| crystal | system | method | remark | quadrupole coupling C_Q of ¹⁷O [MHz] |
|---|---|---|---|---|
| melt-quenched amorphous InGaZnO4 (quench rate 3 K/ps) | O atom (bonded to 2 In, 1 Ga and 1 Zn; 2.55 Å from the defect) at an O vacancy holding two H (charge 0; as two H on metals; the missing O was bonded to 3 In and 1 Zn; nearest metals Zn at 1.9 Å, In at 2.2 Å, In at 2.2 Å, In at 2.3 Å and Ga at 3.1 Å) | LAK on r2SCAN geometries | such values missed their lab check; a learned potential made the glass | -2.00 |
| amorphous In-Ga mixed oxide with a molar In-to-Ga ratio of 1:1 | O atom (bonded to 1 In and 3 Ga; 2.56 Å from the defect) at interstitial H (charge -1; as H on metal; nearest metals Ga at 1.6 Å, Ga at 2.0 Å, Ga at 2.8 Å, In at 3.2 Å and In at 3.2 Å) | HSE06 on r2SCAN geometries | such values missed their lab check; a learned potential made the glass; usually not the lowest form at this charge | 3.49 |
| amorphous In-Ga-Zn oxide (In:Ga:Zn = 1:1:2) | O atom (bonded to 2 In and 1 Zn; 3.07 Å from the defect) at an O vacancy holding one H (charge +1; as H on metal; the missing O was bonded to 1 Ga and 2 Zn; nearest metals Zn at 1.7 Å, Zn at 1.8 Å, Ga at 2.6 Å, Zn at 3.1 Å and Ga at 3.2 Å) | LAK on r2SCAN geometries | such values missed their lab check; a learned potential made the glass | 3.03 |
| a-In–Ga–Zn–O with cation ratio In:Ga:Zn = 2:1:1 | O atom (bonded to 1 In, 1 Ga and 2 Zn; 3.53 Å from the defect) at interstitial H (charge +1; as a hydroxyl; nearest metals Ga at 2.3 Å, In at 2.4 Å, Ga at 2.5 Å, Ga at 2.8 Å and In at 3.0 Å) | LAK on r2SCAN geometries | such values missed their lab check; a learned potential made the glass | 3.01 |